Relaxed structures from a DFT study of interstitial C near the interface of SiO2 on 4H-SiC(1-100)

They can include metastable forms and reference structures, such as a clean host or a free molecule. Learned potentials proposed many of the starting structures, and made any amorphous part.

A periodic cell (C161H8O138Si224, charge +2), relaxed in HSE06:
531
Lattice="12.3112 10.0772 0 -12.3112 10.0772 0 -0.1149 0.7693 25.09" pbc="T T T"
H -9.273 9.976 0.123
Si -4.702 5.142 0.169
Si 4.526 5.316 0.19
C -7.687 7.112 0.182
C 7.784 7.091 0.212
C 4.624 7.209 0.175
H 3.061 10.037 0.199
Si -4.652 15.28 0.205
Si 4.525 15.287 0.21
Si -1.554 5.17 0.327
Si 1.491 5.309 0.329
C -4.578 7.07 0.303
C 1.518 7.194 0.257
Si 1.492 15.36 0.336
C 1.503 17.25 0.25
C -1.58 7.066 0.399
Si -1.538 15.234 0.372
C -1.553 17.121 0.377
Si 3.033 2.795 1.102
C -3.154 4.556 1.104
Si -9.248 7.734 1.137
Si 6.185 7.786 1.074
C -6.025 9.542 1.071
Si 3.039 12.844 1.149
C 6.088 14.642 1.082
C -6.216 14.709 1.075
Si -3.111 2.7 1.23
Si -0.004 2.654 1.152
C -0.009 4.549 1.163
C 3.05 4.681 1.19
Si -6.184 7.645 1.195
Si -0.007 7.778 1.182
Si 3.077 7.776 1.155
Si 9.236 7.769 1.215
C -9.232 9.611 1.158
C 3.068 9.638 1.221
C -3.064 9.666 1.152
C -0.032 9.655 1.205
C 6.188 9.662 1.178
C 9.213 9.66 1.191
Si 0.024 12.745 1.193
Si -3.076 12.809 1.25
Si 6.115 12.754 1.166
C -3.142 14.64 1.153
C 0.004 14.621 1.203
C 3.036 14.732 1.213
Si -0.016 17.838 1.197
C -0.053 19.719 1.196
Si -3.07 7.757 1.267
Si -6.171 12.881 1.286
Si -7.662 10.241 1.931
C -7.718 12.155 1.934
C 1.555 2.089 2.013
Si -10.783 10.267 2.029
Si 4.616 10.281 2.046
C -4.653 12.15 2.036
C 4.568 12.176 2.025
C -1.549 2.089 2.069
Si -4.597 10.241 2.066
Si -1.539 10.272 2.108
Si 1.532 10.276 2.076
Si 7.688 10.27 2.105
Si 10.744 10.269 2.102
C -1.542 12.164 2.082
C 1.549 12.163 2.067
C 7.657 12.165 2.08
Si -6.196 5.179 2.917
Si -3.125 5.206 2.918
Si -0.023 5.205 2.945
Si 6.127 5.254 2.914
C -6.171 7.076 2.941
C -0.02 7.106 2.936
C 3.069 7.14 2.931
C 6.164 7.135 2.87
Si -3.111 15.307 2.939
C 3.065 17.207 2.925
Si 3.054 5.256 2.957
C -3.106 7.107 2.984
Si -0.014 15.285 2.971
Si 3.053 15.316 2.972
C -3.089 17.195 2.961
C -0.014 17.183 2.952
C -7.677 9.638 3.743
Si -1.554 2.705 3.835
Si 1.527 2.709 3.805
C -4.65 4.585 3.811
C -1.575 4.594 3.809
C 1.52 4.598 3.833
C 4.6 4.596 3.799
Si -7.716 7.742 3.815
Si 1.523 7.747 3.834
Si 7.682 7.748 3.829
Si 4.614 7.761 3.801
C -10.787 9.636 3.805
C -4.622 9.622 3.825
C 1.516 9.632 3.839
C 4.61 9.643 3.82
Si -7.719 12.784 3.794
Si -4.64 12.788 3.841
Si -1.548 12.788 3.85
Si 1.529 12.785 3.843
Si 4.58 12.776 3.82
Si 7.67 12.775 3.843
C -4.653 14.673 3.804
C -1.571 14.672 3.828
C 4.588 14.664 3.826
Si -1.549 17.817 3.849
Si 1.523 17.823 3.832
Si -4.639 7.729 3.851
Si -1.547 7.731 3.853
C -1.557 9.621 3.852
C 7.686 9.63 3.857
C 10.754 9.627 3.854
C 1.52 14.674 3.86
Si -0.011 0.187 4.717
C -0.01 2.084 4.697
Si -9.238 10.259 4.669
Si -6.168 10.26 4.69
Si -3.089 10.257 4.733
Si -0.014 10.262 4.736
Si 3.062 10.26 4.718
Si 6.14 10.265 4.722
Si 9.222 10.262 4.742
C -9.245 12.155 4.67
C -6.182 12.154 4.672
C -3.099 12.155 4.707
C -0.018 12.158 4.72
C 3.055 12.153 4.716
C 6.127 12.156 4.698
C 9.22 12.157 4.718
Si -4.642 5.222 5.599
Si -1.568 5.225 5.598
Si 1.511 5.226 5.616
Si 4.595 5.226 5.589
C -7.713 7.124 5.587
C -4.636 7.117 5.607
C -1.556 7.115 5.613
C 1.517 7.118 5.608
C 4.606 7.12 5.575
C 7.677 7.118 5.594
Si -4.641 15.306 5.598
Si -1.564 15.306 5.609
Si 1.513 15.305 5.633
Si 4.592 15.3 5.601
C -1.556 17.195 5.613
C 1.519 17.2 5.61
Si -3.091 2.705 6.495
Si -0.025 2.707 6.477
C -3.097 4.595 6.481
C -0.037 4.595 6.49
C 3.059 4.593 6.484
Si -6.174 7.744 6.483
Si -3.094 7.743 6.5
Si -0.022 7.741 6.511
Si 3.064 7.74 6.489
Si 6.141 7.745 6.48
C -9.247 9.633 6.452
C -6.17 9.633 6.459
C -3.089 9.632 6.496
C -0.023 9.629 6.501
C 3.055 9.627 6.487
C 6.14 9.631 6.485
C 9.224 9.632 6.503
Si -9.257 12.782 6.46
Si -6.178 12.782 6.457
Si -3.094 12.784 6.495
Si -0.028 12.785 6.495
Si 3.05 12.781 6.486
Si 6.133 12.78 6.468
C -6.183 14.667 6.459
C -3.099 14.672 6.482
C -0.037 14.674 6.504
C 3.057 14.672 6.504
C 6.128 14.669 6.468
Si -3.095 17.822 6.497
Si -0.024 17.821 6.507
Si 3.061 17.82 6.491
C -0.018 19.709 6.487
C 1.51 2.08 7.338
Si -7.712 10.26 7.342
C -7.714 12.154 7.31
C -4.641 12.156 7.342
C 4.597 12.153 7.329
C -1.549 2.088 7.387
Si -10.792 10.263 7.361
Si -4.632 10.264 7.364
Si -1.553 10.266 7.399
Si 1.514 10.261 7.383
Si 4.597 10.258 7.362
Si 7.681 10.264 7.375
Si 10.762 10.267 7.393
C -1.557 12.165 7.393
C 1.502 12.155 7.361
C 7.674 12.157 7.35
C -6.164 7.117 8.243
C 6.148 7.115 8.242
Si -6.185 15.302 8.234
Si 6.126 15.302 8.239
Si -3.097 5.228 8.265
Si -0.047 5.225 8.28
Si 3.057 5.221 8.279
C -3.095 7.122 8.267
C -0.034 7.117 8.287
C 3.065 7.115 8.267
Si -3.098 15.306 8.267
Si -0.047 15.304 8.289
Si 3.056 15.3 8.29
C -3.096 17.198 8.266
C -0.034 17.197 8.286
C 3.063 17.196 8.269
Si 1.493 2.697 9.115
C -4.65 4.596 9.092
C 1.492 4.587 9.139
Si -7.687 7.732 9.14
Si -4.632 7.749 9.15
Si 4.625 7.731 9.143
C -10.802 9.631 9.138
C -7.709 9.616 9.104
C -4.626 9.634 9.132
C 4.6 9.614 9.121
C 7.686 9.633 9.14
Si -7.713 12.782 9.069
Si -4.644 12.785 9.117
Si 1.49 12.774 9.131
Si 4.598 12.781 9.083
Si 7.669 12.785 9.121
C -4.652 14.671 9.09
C 1.491 14.664 9.15
Si -1.553 2.713 9.18
C -1.58 4.605 9.205
C 4.611 4.593 9.157
Si -1.577 7.748 9.187
Si 1.517 7.742 9.155
Si 7.679 7.748 9.151
C -1.551 9.638 9.172
C 1.504 9.628 9.156
C 10.762 9.638 9.166
Si -1.557 12.791 9.188
C -1.582 14.682 9.211
C 4.612 14.671 9.165
Si -1.577 17.826 9.184
Si 1.515 17.821 9.152
C -9.253 12.123 9.893
C -6.199 12.147 9.943
C 3.056 12.121 9.907
Si -9.245 10.227 9.994
Si 3.064 10.225 10.011
Si -6.179 10.265 9.981
Si -3.092 10.275 10.042
Si 6.134 10.264 9.991
Si 9.223 10.275 10.041
C 6.115 12.147 9.952
C -3.114 12.158 10.013
C 9.202 12.158 10.011
C -0.008 2.097 10.091
Si -0.02 10.27 10.088
C -0.013 12.174 10.105
Si -0.018 20.348 10.072
Si -4.662 5.235 10.84
Si -4.663 15.312 10.839
Si 1.481 5.234 10.911
C -7.644 7.113 10.92
C -4.63 7.134 10.928
C 1.518 7.124 10.927
C 4.667 7.112 10.924
C 7.682 7.133 10.929
Si 1.48 15.311 10.918
C 1.518 17.203 10.925
Si 4.648 5.22 10.973
Si -1.595 5.257 11.015
C -1.601 7.151 10.988
Si -1.596 15.334 11.021
Si 4.649 15.296 10.978
C -1.601 17.228 10.987
Si -9.273 12.778 11.592
Si 3.036 12.773 11.605
C 3.034 4.588 11.728
C -6.173 9.679 11.744
Si -6.244 12.753 11.699
Si 6.07 12.753 11.706
C 3.033 14.661 11.734
C -3.192 4.565 11.776
Si 3.111 7.694 11.771
Si -6.136 7.806 11.82
Si -0.031 7.76 11.806
Si 6.177 7.806 11.824
C -9.235 9.568 11.773
C 3.076 9.566 11.79
C -3.091 9.697 11.828
C 6.141 9.679 11.753
C 9.224 9.697 11.827
Si -3.103 12.764 11.788
Si 9.212 12.764 11.785
C -6.106 14.625 11.841
C -3.195 14.642 11.78
C 6.208 14.626 11.846
Si -0.03 17.839 11.801
Si 3.111 17.772 11.762
Si -0.011 2.753 11.908
C -0.047 4.648 11.916
Si -3.139 7.821 11.868
C -0.019 9.624 11.882
Si -0.013 12.828 11.923
C -0.048 14.726 11.927
Si -3.137 17.899 11.867
C -0.019 19.704 11.866
C 1.615 2.054 12.627
Si -7.72 10.281 12.632
Si 4.595 10.279 12.644
C 1.614 12.124 12.648
C -7.798 12.169 12.573
C -4.711 12.2 12.624
C 4.516 12.168 12.582
C 7.606 12.2 12.625
C -1.571 2.088 12.698
Si -10.743 10.228 12.661
Si 1.57 10.218 12.69
Si -4.665 10.334 12.659
Si 7.651 10.334 12.661
C -1.578 12.164 12.706
Si -1.552 10.293 12.788
Si 10.763 10.294 12.781
O -3.617 4.945 13.128
O -3.626 15.02 13.131
O 3.278 6.92 13.221
O 3.285 16.994 13.208
O -0.081 7.097 13.303
O -0.076 17.181 13.3
Si 2.981 5.331 13.437
O -5.931 7.505 13.446
O 6.386 7.504 13.449
Si 2.985 15.409 13.438
O -3.347 7.57 13.497
Si -5.167 14.524 13.508
Si 7.154 14.523 13.51
O -3.342 17.645 13.495
Si 0.074 5.503 13.608
Si 0.078 15.589 13.616
H -1.635 2.479 13.722
H -1.647 12.554 13.731
O 2.116 2.525 13.909
O 2.12 12.605 13.925
O -5.006 12.912 13.86
O 7.318 12.913 13.862
H -7.682 9.827 14.037
H 4.636 9.827 14.049
Si -8.557 12.853 14.106
Si 3.76 12.855 14.115
O 1.556 5.243 14.177
O -10.599 9.733 14.192
O -4.71 9.728 14.172
O 1.728 9.701 14.218
O 7.611 9.727 14.174
O 1.561 15.328 14.182
O 3.991 4.398 14.309
Si -4.663 8.102 14.321
Si 7.655 8.102 14.323
O 3.996 14.479 14.313
O -1.503 9.835 14.363
O 10.816 9.838 14.355
O -5.683 5.117 14.845
O -0.932 5.088 14.8
O -5.702 15.195 14.84
O -0.923 15.184 14.816
O -8.14 12.16 15.477
O 4.183 12.159 15.482
Si 1.749 19.087 15.628
Si 1.746 8.995 15.669
O 2.79 17.838 15.674
O 2.767 7.729 15.773
O -4.672 7.827 15.915
O 7.65 7.827 15.916
Si -1.143 9.423 15.892
O 0.229 18.608 15.937
Si -1.131 19.495 15.882
O 0.216 8.533 15.96
O -1.29 3.093 16.448
Si -0.983 4.679 16.362
O -7.258 6.405 16.45
O -1.284 13.174 16.443
Si -0.974 14.761 16.375
Si -6.225 15.233 16.366
Si 6.09 15.236 16.365
O 5.049 6.398 16.479
O -2.384 8.709 16.615
O -2.358 18.758 16.601
O -10.039 10.102 16.715
O 2.274 10.095 16.749
Si -8.357 7.523 16.784
O -0.807 10.7 16.802
O 11.513 10.695 16.796
Si 3.964 7.517 16.859
Si -8.124 12.911 16.91
Si 4.19 12.91 16.915
O -6.832 13.851 16.947
O 5.473 13.862 16.949
O 2.954 3.858 17.117
O 0.442 4.932 17.128
O -2.196 5.433 17.1
O -7.712 9.009 17.084
O 4.607 9.012 17.112
O 2.944 13.92 17.113
O -2.19 15.504 17.119
O -4.904 5.269 17.245
Si -3.832 8.352 17.233
Si 8.502 8.351 17.228
O 0.446 15.003 17.153
O -4.898 15.344 17.229
Si -0.613 2.035 17.463
Si -0.626 12.116 17.469
O 0.932 2.432 17.72
Si -8.742 10.145 17.691
Si 3.579 10.148 17.719
O 0.917 12.501 17.746
Si 1.522 3.936 17.835
O -8.14 11.635 17.916
O 4.18 11.64 17.924
Si 1.525 13.999 17.852
Si -3.534 5.527 18.001
O -4.597 9.611 17.984
O 7.777 9.636 17.964
Si -3.538 15.602 18.002
O 3.145 17.182 18.134
O -3.652 7.137 18.327
O 3.24 7.111 18.26
O -3.653 17.212 18.326
O -1.274 2.146 18.928
O -1.314 12.223 18.924
O -3.467 4.374 19.163
O -9.17 9.589 19.157
O 3.169 9.616 19.197
O -3.5 14.434 19.155
O 1.775 4.369 19.373
O 1.799 14.407 19.392
Si -9.044 8.001 19.472
Si -4.377 10.179 19.514
Si 8.003 10.201 19.498
Si 3.281 8.044 19.584
O 9.572 9.791 19.644
O -2.805 9.769 19.652
O -4.495 11.84 19.823
O 7.879 11.863 19.8
O -7.535 7.726 19.983
O 4.738 7.792 20.238
Si -3.809 13.32 20.315
Si 8.556 13.323 20.318
O -0.624 18.244 20.375
Si -1.027 2.171 20.524
O 1.983 7.689 20.466
O -0.755 8.151 20.494
O -5.379 9.262 20.502
O 6.986 9.308 20.458
Si -1.071 12.261 20.519
O 2.071 17.679 20.452
Si -1.729 9.422 20.792
Si -1.645 19.464 20.753
Si 1.187 4.365 20.87
Si 1.187 14.412 20.882
O 0.195 3.1 21.023
Si -6.288 7.949 20.952
O -0.833 10.742 21.048
O 11.531 10.731 21.047
O 0.155 13.174 21.018
O -2.401 2.803 21.089
O 0.372 5.76 21.102
O -5.421 6.579 21.093
Si 0.549 7.372 21.124
Si 6.082 8.079 21.08
O -2.455 12.872 21.087
O 0.387 15.816 21.08
Si 0.607 17.421 21.072
O 6.901 6.678 21.259
O -4.56 14.26 21.462
O 7.824 14.256 21.485
O 2.434 4.183 21.939
O 9.683 8.984 21.964
O -2.787 9.17 22.019
O 2.405 14.196 21.969
Si -4.622 5.648 22.156
Si -4.526 15.738 22.166
O -6.973 7.974 22.43
O -3.094 16.512 22.376
O -3.324 6.636 22.511
O 0.586 7.917 22.642
O 5.539 8.366 22.571
O 0.658 17.971 22.581
Si -3.135 8.102 23.119
O 2.967 8.928 23.112
Si -2.93 17.98 23.083
O -9.354 8.994 23.174
O -6.578 13.018 23.303
Si 2.743 4.544 23.479
Si 2.727 14.554 23.512
Si -7.831 8.694 23.569
Si 4.497 8.942 23.63
O -6.987 10.126 23.584
O -5.135 5.484 23.702
Si 1.448 8.797 23.665
O -11.534 10.301 23.697
O 0.863 10.33 23.715
O -4.454 11.097 23.741
O -5 15.53 23.741
Si 1.409 18.867 23.662
O 4.112 5.43 23.772
O 4.963 10.509 23.77
O 4.082 15.459 23.785
O 1.47 5.444 23.919
O 8.015 8.253 23.933
O -1.684 11.037 23.891
O 7.653 10.983 23.881
O 10.502 10.951 23.908
O 1.458 15.483 23.935
H -1.605 5.58 23.988
O -1.922 8.282 24.141
O -4.639 8.598 24.063
H -1.612 15.574 24.055
O -1.652 18.191 24.062
Si -5.6 10.167 24.368
C -6.373 13.196 24.381
O 2.907 3.282 24.542
Si -0.32 1.038 24.57
Si -0.21 11.159 24.593
Si 6.181 11.202 24.574
Si 9.078 11.289 24.614
Si -3.079 11.371 24.606
O 2.856 13.319 24.596
O -0.075 2.656 24.767
O -0.011 12.772 24.8
O 5.972 12.809 24.771
O 9.089 12.911 24.82
O -3.186 12.974 24.822
